crystal & symmetry & system & method & remark & isotropic component of the phosphorus-31 hyperfine tensor [MHz] & b(³¹P) (A∥ = a + 2b) [MHz] \\
\hline
zinc-blende gallium(III) phosphide & F$\bar{4}$3m & complex of a Ga vacancy defect and a S dopant on a P site, charge -1, spin 1/2, about Cs symmetry, nucleus: P with 4 Ga at 2.36 to 2.38 Å, 3.97 Å from the atom with the most spin, mean of 2 alike & DD-PBE0 on HSE06 geometries & the isotropic part lacks core polarization & 13.3 & 8.82 \\
zinc-blende InP & F-43m & Ga on P's site, charge 0, spin 1, about C3v symmetry, nucleus: P with 4 In at 2.53 to 2.56 Å, 4.34 Å from the atom with the most spin, mean of 3 alike & DD-PBE0 on HSE06 geometries & the ground state is unsure; the isotropic part lacks core polarization & 7.40 & 5.34 \\